## (010)-oriented Ag3Br4Li surface (C2/m), 10.2 Å thin film
DFT-PBE results
surface energy: 0.2 J/m²

## (001)-oriented C54 titanium digermanide surface, 11.0 Å thin film
DFT (LDA) results
remark: doubtful: it includes the strain energy of another functional's geometry
surface energy: 1.9 J/m²

## (001)-oriented cubic scandium(III) nitride surface, 9.0 Å thin film
rev-vdW-DF2 results
remark: doubtful: it includes the strain energy of another functional's geometry
surface energy: 1.5 J/m²

## (10-10)-oriented Co2FeSi6 surface (P-3m1), 9.8 Å thin film
DFT-PBE results
remark: doubtful: it includes the strain energy of another functional's geometry
surface energy: 1.9 J/m²

## (100)-oriented Pb5Se3Te2 surface (C2/m), 12.7 Å thin film
DFT-PBEsol results
surface energy: 0.4 J/m²

## CoNi2Si6 (I4/mmm), (100) surface, 7.6 Å film
DFT-PBEsol results
remark: doubtful: it includes the strain energy of another functional's geometry
surface energy: 1.8 J/m²

## (110)-oriented C2TaTi surface (P4/mmm), 6.6 Å thin film
DFT (r2SCAN) results
remark: doubtful: it includes the strain energy of another functional's geometry
surface energy: 1.7 J/m²

## (010)-oriented GaIn3N4 surface (Cm), 7.0 Å thin film
PET-OMat-S (machine-learned potential) results
surface energy: 1.2 J/m²

## (110)-oriented InN2Y surface (P4/mmm), 9.5 Å thin film
PET-OMAD-S (machine-learned potential) results
surface energy: 0.9 J/m²

## (010)-oriented NTiZr surface (Cmmm), 11.5 Å thin film
DFT (LDA) results
remark: doubtful: it includes the strain energy of another functional's geometry
surface energy: 2.8 J/m²

## (0001)-oriented beta-trigermanium tetranitride surface, 6.2 Å thin film
PET-MAD-S 1.6 (machine-learned potential) results
surface energy: 2.2 J/m²

## (100)-oriented AsNb2P surface (Imm2), 6.7 Å thin film
DFT-PBEsol results
surface energy: 2.6 J/m²

## PtNiGe (Pmmn), (100) surface, 5.6 Å film
DFT (r2SCAN) results
remark: doubtful: it includes the strain energy of another functional's geometry
surface energy: 1.3 J/m²

## Ga5P2As2Sb (R3m), (11-20) surface, 8.1 Å film
DFT (LDA) results
remark: doubtful: it includes the strain energy of another functional's geometry
surface energy: 0.7 J/m²

## (110)-oriented half-Heusler PdSbSc surface, 8.9 Å thin film
DFT (r2SCAN) results
surface energy: 1.3 J/m²

## CdZnO2 (P3m1), (11-20) surface, 6.9 Å film
DFT-PBE results
surface energy: 0.6 J/m²

## Zn2C (P42/mnm), (001) surface, 8.2 Å film
r2SCAN+D4 results
remark: doubtful: it includes the strain energy of another functional's geometry
surface energy: 1.7 J/m²

## (11-20)-oriented HgO2Zn surface (P3m1), 10.0 Å thin film
PBE+D3 results
remark: doubtful: it includes the strain energy of another functional's geometry
surface energy: 0.9 J/m²

## (110)-oriented α-stannous sulfide surface (Pnma), 5.7 Å thin film
MACE-MPA-0 (machine-learned potential) results
surface energy: 0.4 J/m²

## (010)-oriented CGe2Si2Sn surface (Cm), 3.7 Å thin film
DFT-PBE results
surface energy: 0.6 J/m²

## (001)-oriented hafnium germanate surface (I41/a), 7.9 Å thin film
DFT (LDA) results
remark: doubtful: it includes the strain energy of another functional's geometry
surface energy: 1.6 J/m²

## (10-10)-oriented Al4Li5 surface (P-3m1), 7.7 Å thin film
SevenNet-0 (machine-learned potential) results
surface energy: 0.8 J/m²

## (110)-oriented B2 MgSc surface (Pm-3m), 7.6 Å thin film
DFT (LDA) results
surface energy: 1.2 J/m²

## (101)-oriented dihafnium silicide surface (I4/mcm), 10.0 Å thin film
DFT (LDA) results
surface energy: 2.5 J/m²

## (010)-oriented Al2Bi3Ga surface (Imm2), 20.2 Å thin film
rev-vdW-DF2 results
remark: doubtful: it includes the strain energy of another functional's geometry
surface energy: 0.5 J/m²

## (11-20)-oriented MgSe2Zn surface (P3m1), 6.1 Å thin film
DFT-PBEsol results
surface energy: 0.4 J/m²

## (001)-oriented cubic zirconium oxide sulfide surface, 11.5 Å thin film
MACE-MPA-0 (machine-learned potential) results
surface energy: 1.4 J/m²

## (100)-oriented LaNbO8Si2 surface (I-4m2), 10.3 Å thin film
MACE-MPA-0 (machine-learned potential) results
surface energy: 0.4 J/m²

## SnC (P3m1), (11-20) surface, 3.5 Å film
DFT-PBEsol results
surface energy: 0.9 J/m²

## (100)-oriented Ge2LaNi2 surface (I4/mmm), 4.2 Å thin film
MACE-MPA-0 (machine-learned potential) results
surface energy: 1.1 J/m²

## (100)-oriented Th2S3-type dititanium trioxide surface, 3.9 Å thin film
SevenNet-l3i5 (machine-learned potential) results
surface energy: 0.8 J/m²

## AuAg2 (P-3m1), (10-11) surface, 4.8 Å film
DFT-PBEsol results
surface energy: 1.2 J/m²